First-principles data

Al8NAs4Sb3 in P3m1 (at 1.5 GPa) was studied in PET-OMat-S (machine-learned potential), where its volume equals 23.6 Å3/atom.